- bilayer of GaSe-type Ga2SeTe (Te-Ga-Ga-Se from the bottom) on GaSe-type Ga2SeTe (Se-Ga-Ga-Te from the bottom) in AbbA AccA stacking, sites lettered from the bottom, anions in capitals: HSE06-D3(BJ) on r2SCAN+rVV10 geometries (remark: not checked against measurements; sensitive to the layer spacing, which this method didn't relax) energy relative to AbbA BaaB stacking 138.13 meV per unit cell